r²SCAN+rVV10 predicts that BaNi3 (R-3m) (+2% uniaxial strain along [0001], other dimensions held) has a density of states within about 0.2 eV of the Fermi level of 0.822 states/eV per atom, a mean Fermi velocity of 3.149 10⁵ m/s, an energy relative to the unstrained cell of 3.114 meV/atom and a uniaxial stress, positive in tension of 2.579 GPa. r2SCAN meta-GGA predicts that TiCuIn (P63mc) (on the lattice of HfCuIn) has a density of states within about 0.2 eV of the Fermi level of 0.394 states/eV per atom. LAK predicts that Ti2CAs (No. 194) has a density of states within about 0.2 eV of the Fermi level of 0.628 states/eV per atom. r²SCAN+rVV10 predicts that Mo2NiGa (No. 216) (with the lattice vectors of Fe2NiGa) (remark: doubtful: the cells may be in different spin or electronic states, so their differences needn't come from the stated change) has a density of states within about 0.2 eV of the Fermi level of 0.505 states/eV per atom and a mean Fermi velocity of 3.764 10⁵ m/s. MS0 predicts that ScGa2 (No. 191) has a density of states within about 0.2 eV of the Fermi level of 0.369 states/eV per atom and a mean Fermi velocity of 6.328 10⁵ m/s. DFT (PBEsol) gives YScAg2 (No. 123) a density of states within about 0.2 eV of the Fermi level of 0.764 states/eV per atom, a mean Fermi velocity of 4.033 10⁵ m/s, a Drude plasma energy (mean over directions) of 4.457 eV, a Drude plasma energy (in the basal plane) of 4.747 eV, a Drude plasma energy (along c) of 3.810 eV and a resistivity times mean free path, ρλ (mean over directions) of 12.51 10⁻¹⁶ Ω m². HSE06 hybrid DFT predicts that NbRhCu4 (No. 216) (at 3 GPa) has a density of states within about 0.2 eV of the Fermi level of 0.147 states/eV per atom. r2SCAN meta-GGA gives Ag2Cu (I4/mmm) a density of states within about 0.2 eV of the Fermi level of 0.276 states/eV per atom, a mean Fermi velocity of 10.95 10⁵ m/s, a Drude plasma energy (mean over directions) of 8.836 eV, a Drude plasma energy (in the basal plane) of 8.846 eV, a Drude plasma energy (along c) of 8.817 eV and a resistivity times mean free path, ρλ (mean over directions) of 8.328 10⁻¹⁶ Ω m².